Calculated properties

Q: What does LDA give for Ga-doped rutile TiO₂ with 2 Ga replacing Ti and 1 O vacancy per 8 formula units (most stable candidate in the search, 0% biaxially strained (110) layer with Cm symmetry, rutile prototype axes with b ≥ a) (remark: the same calculation in r2SCAN+rVV10 missed its lab check; functionals disagree on whether it's polar; for one orientation of the dopants; r2SCAN+rVV10 missed a lab check of how strain shifts anatase's soft mode; undoped rutile TiO2 comes out much too soft)?
A: The soft TO mode frequency for E ∥ a is 42 cm^-1, the soft-mode frequency along the b axis is 42 cm^-1, the c-axis soft-mode frequency is 143 cm^-1, the fraction of the a-axis ionic permittivity due to the soft mode is 0.40, the relative weight of the soft mode in the phonon part of the permittivity (E ∥ b) is 0.40 and the fractional soft-mode contribution to ε_ion along c is 0.14.

Task: estimate the PBEsol result for La-doped anatase TiO₂ with 4 La substituting for Ti and 2 oxygen vacancies per 8 formula units (lowest-energy configuration found, relaxed to zero stress, space group P21/c, parent anatase axes with a ≤ b) (remark: the same calculation in r2SCAN+rVV10 missed its lab check; the anatase cell is probably only metastable; the anatase cell is partly reconstructed).
Answer: soft TO mode frequency for E ∥ a 189 cm^-1, soft-mode frequency along the b axis 66 cm^-1, c-axis soft-mode frequency 217 cm^-1, fraction of the a-axis ionic permittivity due to the soft mode 0.22, relative weight of the soft mode in the phonon part of the permittivity (E ∥ b) 0.15 and fractional soft-mode contribution to ε_ion along c 0.27

Q: What does r2SCAN+rVV10 give for La-doped rutile TiO₂ with 2 La replacing Ti and 1 O vacancy per 8 formula units (lowest-energy configuration found, (001) film under -2% biaxial strain, space group P1, ideal rutile axes with a ≤ b) (remark: this method missed its lab check; the rutile cell is partly reconstructed; r2SCAN+rVV10 missed a lab check of how strain shifts anatase's soft mode; undoped rutile TiO2 comes out much too soft)?
A: The soft TO mode frequency for E ∥ a is 111 cm^-1, the soft-mode frequency along the b axis is 224 cm^-1, the c-axis soft-mode frequency is 132 cm^-1, the fraction of the a-axis ionic permittivity due to the soft mode is 0.08, the relative weight of the soft mode in the phonon part of the permittivity (E ∥ b) is 0.21 and the fractional soft-mode contribution to ε_ion along c is 0.11.

Task: estimate the r2SCAN+rVV10 result for a SrTiO₃/CaTiO₃ superlattice (perovskite structure, (111) orientation) (repeat unit of 1 then 3 cation planes, zero applied stress, P21 symmetry, axes a ≤ b ≤ c of the pseudocubic cell) (remark: this method missed its lab check; functionals disagree on how polar it is; the cell is polar, so this may be a frozen ferroelectric's response; omits the quantum motion that keeps real SrTiO3 non-polar).
Answer: soft TO mode frequency for E ∥ a 76 cm^-1, soft-mode frequency along the b axis 82 cm^-1, c-axis soft-mode frequency 82 cm^-1, fraction of the a-axis ionic permittivity due to the soft mode 0.87, relative weight of the soft mode in the phonon part of the permittivity (E ∥ b) 0.55 and fractional soft-mode contribution to ε_ion along c 0.55

Task: estimate the PBEsol result for perovskite SrTiO₃ with 7 Ti replaced by Zr in a supercell of 8 formula units (single quasirandom supercell, fully relaxed at zero pressure, P1̄ phase, pseudocubic lattice parameters a ≤ b ≤ c) (remark: the same calculation in r2SCAN+rVV10 missed its lab check; omits the quantum motion that keeps real SrTiO3 non-polar).
Answer: soft TO mode frequency for E ∥ a 74 cm^-1, soft-mode frequency along the b axis 62 cm^-1, c-axis soft-mode frequency 81 cm^-1, fraction of the a-axis ionic permittivity due to the soft mode 0.20, relative weight of the soft mode in the phonon part of the permittivity (E ∥ b) 0.31 and fractional soft-mode contribution to ε_ion along c 0.25

Task: estimate the r2SCAN+rVV10 result for Ruddlesden-Popper Sr₂TiO₄ with 1 Sr replaced by Ca per 4 formula units (stress-free, space group Cm, the ideal Ruddlesden-Popper cell's axes a ≤ b) (remark: this method missed its lab check; the cell is polar, so this may be a frozen ferroelectric's response).
Answer: soft TO mode frequency for E ∥ a 133 cm^-1, soft-mode frequency along the b axis 145 cm^-1, c-axis soft-mode frequency 226 cm^-1, fraction of the a-axis ionic permittivity due to the soft mode 0.21, relative weight of the soft mode in the phonon part of the permittivity (E ∥ b) 0.29 and fractional soft-mode contribution to ε_ion along c 0.19

Q: What does PBEsol give for Sr₃Zr₂O₇ (Ruddlesden-Popper) ((001) film at +2% biaxial strain, space group Cmc21, the ideal Ruddlesden-Popper cell's axes a ≤ b) (remark: the same calculation in r2SCAN+rVV10 missed its lab check; the cell is polar, so this may be a frozen ferroelectric's response; r2SCAN+rVV10 missed a lab check of how strain shifts anatase's soft mode)?
A: The soft TO mode frequency for E ∥ a is 105 cm^-1, the soft-mode frequency along the b axis is 105 cm^-1, the c-axis soft-mode frequency is 146 cm^-1, the fraction of the a-axis ionic permittivity due to the soft mode is 0.13, the relative weight of the soft mode in the phonon part of the permittivity (E ∥ b) is 0.13 and the fractional soft-mode contribution to ε_ion along c is 0.22.

Task: estimate the LDA result for Ruddlesden-Popper Ba2ZrO4 ((001) film at +2% biaxial strain, space group P42/ncm, the ideal Ruddlesden-Popper cell's axes a ≤ b) (remark: the same calculation in r2SCAN+rVV10 missed its lab check; r2SCAN+rVV10 missed a lab check of how strain shifts anatase's soft mode).
Answer: soft TO mode frequency for E ∥ a 98 cm^-1, soft-mode frequency along the b axis 98 cm^-1, c-axis soft-mode frequency 161 cm^-1, fraction of the a-axis ionic permittivity due to the soft mode 0.29, relative weight of the soft mode in the phonon part of the permittivity (E ∥ b) 0.29 and fractional soft-mode contribution to ε_ion along c 0.45

Task: estimate the PBEsol result for a superlattice built from repeated rutile TiO₂/SnO₂ (100) bilayers (2 and 1 cation planes in turn, stress-free, space group Pnn2, the ideal rutile cell's axes) (remark: the same calculation in r2SCAN+rVV10 missed its lab check; the rutile cell can't hold a distortion that may lower it; functionals disagree on how polar it is; the cell is polar, so this may be a frozen ferroelectric's response; undoped rutile TiO2 comes out much too soft).
Answer: soft TO mode frequency for E ∥ a 222 cm^-1, soft-mode frequency along the b axis 211 cm^-1, c-axis soft-mode frequency 112 cm^-1, fraction of the a-axis ionic permittivity due to the soft mode 0.53, relative weight of the soft mode in the phonon part of the permittivity (E ∥ b) 0.45 and fractional soft-mode contribution to ε_ion along c 0.53

Q: What does r2SCAN+rVV10 give for a rutile TiO₂ supercell (8 formula units) with 2 In and 2 Ta substituting for Ti atoms (lowest arrangement found, stress-free, space group Ima2, the ideal rutile cell's axes a ≤ b) (remark: this method missed its lab check; undoped rutile TiO2 comes out much too soft)?
A: The soft TO mode frequency for E ∥ a is 98 cm^-1, the soft-mode frequency along the b axis is 98 cm^-1, the c-axis soft-mode frequency is 62 cm^-1, the fraction of the a-axis ionic permittivity due to the soft mode is 0.56, the relative weight of the soft mode in the phonon part of the permittivity (E ∥ b) is 0.56 and the fractional soft-mode contribution to ε_ion along c is 0.13.

Task: estimate the r2SCAN+rVV10 result for anatase TiO2 with 2 Sc for Ti and 2 interstitial H in 8 formula units (lowest arrangement found, stress-free, space group P-1, the ideal anatase cell's axes a ≤ b) (remark: this method missed its lab check).
Answer: soft TO mode frequency for E ∥ a 73 cm^-1, soft-mode frequency along the b axis 152 cm^-1, c-axis soft-mode frequency 279 cm^-1, fraction of the a-axis ionic permittivity due to the soft mode 0.16, relative weight of the soft mode in the phonon part of the permittivity (E ∥ b) 0.32 and fractional soft-mode contribution to ε_ion along c 0.12

Q: What does PBEsol give for anatase TiO2 with 2 Al for Ti and 2 Cl for O in 8 formula units (lowest arrangement found, stress-free, space group P-1, the ideal anatase cell's axes a ≤ b) (remark: the same calculation in r2SCAN+rVV10 missed its lab check)?
A: The soft TO mode frequency for E ∥ a is 234 cm^-1, the soft-mode frequency along the b axis is 268 cm^-1, the c-axis soft-mode frequency is 324 cm^-1, the fraction of the a-axis ionic permittivity due to the soft mode is 0.12, the relative weight of the soft mode in the phonon part of the permittivity (E ∥ b) is 0.41 and the fractional soft-mode contribution to ε_ion along c is 0.11.

Q: What does r2SCAN+rVV10 give for TiO₂:Ga (anatase, 3 Ga_Ti and 1 Ga_int in 12 formula units) (lowest-energy configuration found, zero stress, space group P1, axes of the ideal anatase cell with a ≤ b) (remark: this method missed its lab check)?
A: The soft TO mode frequency for E ∥ a is 83 cm^-1, the soft-mode frequency along the b axis is 256 cm^-1, the c-axis soft-mode frequency is 307 cm^-1, the fraction of the a-axis ionic permittivity due to the soft mode is 0.21, the relative weight of the soft mode in the phonon part of the permittivity (E ∥ b) is 0.18 and the fractional soft-mode contribution to ε_ion along c is 0.14.

Task: estimate the PBEsol result for Y-doped rutile TiO₂ with 2 Y replacing Ti and 1 O vacancy per 8 formula units (lowest-energy ordering sampled, (001) thin film, biaxial misfit strain of +2%, Imm2 structure, undistorted rutile axes labeled so that a ≤ b) (remark: the same calculation in r2SCAN+rVV10 missed its lab check; r2SCAN+rVV10 missed a lab check of how strain shifts anatase's soft mode; undoped rutile TiO2 comes out much too soft).
Answer: soft TO mode frequency for E ∥ a 205 cm^-1, soft-mode frequency along the b axis 205 cm^-1, c-axis soft-mode frequency 134 cm^-1, fraction of the a-axis ionic permittivity due to the soft mode 0.57, relative weight of the soft mode in the phonon part of the permittivity (E ∥ b) 0.57 and fractional soft-mode contribution to ε_ion along c 0.20

Q: What does PBEsol give for perovskite CaTiO3 ((111) film clamped to the lattice of SrRuO3, space group Pc, pseudocubic axes a ≤ b ≤ c) (remark: the same calculation in r2SCAN+rVV10 missed its lab check; the cell is polar, so this may be a frozen ferroelectric's response; r2SCAN+rVV10 missed a lab check of how strain shifts anatase's soft mode)?
A: The soft TO mode frequency for E ∥ a is 75 cm^-1, the soft-mode frequency along the b axis is 75 cm^-1, the c-axis soft-mode frequency is 122 cm^-1, the fraction of the a-axis ionic permittivity due to the soft mode is 0.32, the relative weight of the soft mode in the phonon part of the permittivity (E ∥ b) is 0.32 and the fractional soft-mode contribution to ε_ion along c is 0.25.

Q: What does LDA give for Ruddlesden-Popper Sr2ZrO4 ((001) film at +2% biaxial strain, space group P42/ncm, the ideal Ruddlesden-Popper cell's axes a ≤ b) (remark: the same calculation in r2SCAN+rVV10 missed its lab check; r2SCAN+rVV10 missed a lab check of how strain shifts anatase's soft mode)?
A: The soft TO mode frequency for E ∥ a is 170 cm^-1, the soft-mode frequency along the b axis is 170 cm^-1, the c-axis soft-mode frequency is 172 cm^-1, the fraction of the a-axis ionic permittivity due to the soft mode is 0.48, the relative weight of the soft mode in the phonon part of the permittivity (E ∥ b) is 0.48 and the fractional soft-mode contribution to ε_ion along c is 0.34.